* Fe5Rh2Pd3 (C2/m, No. 12), (001) face, slab: large: RPBE RPBE-calculated oxygen adsorption energy ΔE_O* 0.50 eV
* In4ZrSe6 (P-3m1, No. 164): r²SCAN+rVV10 cell volume per atom 28 Å³/atom
* Sc2GaAlO6 (P21/c), (11-2) surface: r2SCAN E_vac − E_VBM 6.9 eV
* Sr16Ag2Zr3Ti11O48 (P1): r²SCANh density 5.34 g/cm3
* Sc5Hf2Ta3Os10 (I4/mmm, No. 139): PBEsol cell volume per atom 16 Å³/atom
* RbSc9Zr4O2 (P-6m2): r2SCAN modulus of rigidity 43 GPa, elastic modulus (E) 107 GPa
* Tc3Si (P42/n, No. 86): PBEsol density 9.77 g/cm3, energy above the lowest-energy combination of other phases 56 meV per atom, DOS(EF) 0.78 per eV per atom [lab value: Tc3Si (phase not stated): density 9.822 g/cm³ (X-ray)]
* Y2Ir (Pnnm, No. 58): r2SCAN formation energy -0.7 eV/atom
* Rb13Ag2P5 (P-3m1, No. 164): r²SCAN+rVV10 formation energy -0.3 eV/atom
* Ni2PtP (Cmcm, No. 63): LDA modulus of rigidity 80 GPa, elastic modulus (E) 216 GPa
* CaNi2Rh3 (P6/mmm, No. 191): r2SCAN formation energy -0.1 eV/atom
* Sc2B3C (Fmmm, No. 69): r2SCAN modulus of rigidity 220 GPa, elastic modulus (E) 492 GPa
* AcRh2Si2 (I4/mmm), (103) surface: r2SCAN work function Φ 3.4 eV
* HoErWB6 (Pbam), (041) surface: r²SCAN+rVV10 E_surf 2.6 J/m^2
* Co2MnSn (Fm-3m, No. 225), (110) face: RPBE RPBE-calculated nitrogen adsorption energy ΔE_N* -0.81 eV, RPBE-calculated oxygen adsorption energy ΔE_O* -0.44 eV, nitrogen adsorption energy minus oxygen adsorption energy calculated with the RPBE functional -0.37 eV
* NiTi(PO4)2 (Pnnm): r²SCAN+U (remark: the magnetic order is undecided) net spin moment 0.0 Bohr magnetons per atom